Calculated properties

crystal & space group & functional & result \\
\hline
orthorhombic As₂BaF₂₂Xe₅ & Fmmm & DFT-r2SCAN & absolute value of eQV_zz/h at the arsenic nucleus 21.3 MHz; position of the highest-frequency peak in the arsenic NQR spectrum 10.7 MHz \\
monoclinic Ag₃MgSr₂ & Cm & DFT-r2SCAN & interband contribution to ε_2 at 0.5 eV 62; interband contribution to ε_2 at 0.75 eV 36; interband contribution to ε_2 at 1 eV 23; interband contribution to ε_2 at 1.25 eV 24; interband contribution to ε_2 at 1.5 eV 18; interband contribution to ε_2 at 2 eV 12 \\
monoclinic Ba₃Ir₂Sn₄ & C2/m & DFT-r2SCAN & interband contribution to ε_2 at 3 eV 10; interband contribution to ε_2 at 5 eV 7.4 \\
hexagonal Ge₂Mg₄PtRh & P-6m2 & DFT-r2SCAN & real dielectric function ε_1(633 nm) 3.4; imaginary dielectric function ε_2(633 nm) 18 \\